Computed values

When orthorhombic Cu2MnGeS4 is calculated with r²SCAN, the isochoric specific heat at 298 K is 0.471 J/(g K). We ran r2SCAN+U+rVV10 on NH4Co(HCO2)Cl2 (C2/c) and found that its isochoric specific heat at 298 K is 0.853 J/(g K). We ran r²SCAN on YAgSeS (P21) and found that its isochoric specific heat at 298 K is 0.309 J/(g K). We ran r²SCAN on Cu2CdSiSe4 (Pmn21) and found that its isochoric specific heat at 298 K is 0.319 J/(g K). When LuBi2O4Cl (P4/mmm) is calculated with r²SCAN, the isochoric specific heat at 298 K is 0.245 J/(g K). We ran r2SCAN+U on NiPdGaF6 (C2/c) and found that its isochoric specific heat at 298 K is 0.543 J/(g K). We ran r2SCAN+U on K2FeF5 (C2/m) and found that its isochoric specific heat at 298 K is 0.766 J/(g K). We ran r2SCAN+rVV10 on MgCdSe2 (Pc) and found that its isochoric specific heat at 298 K is 0.320 J/(g K).